Simulation summary

| Formula | Symmetry | Case | Functional | Result |
|---|---|---|---|---|
| GeSi3 | R-3 | +0.5% uniaxial strain along [0001] | Tersoff (force field) | V/N 19 Å³ per atom |
| tetragonal CdHgZn₂S₄ | #111 | - | r²SCANh | theoretical smallest direct gap 1.955 eV |